DFT results

crystal, symmetry, system, method, net spin on all the Ga atoms [electrons], net spin on all the Mn atoms [electrons], net spin on all the N atoms [electrons], net spin on all the Sn atoms [electrons]
wurtzite GaN, P63mc, "Mn on Ga's site next to Sn on Ga's site, charge +1, spin 2, about C1 symmetry", DD-PBE0 on HSE06 geometries, 0.10, 3.76, 0.13, 0.01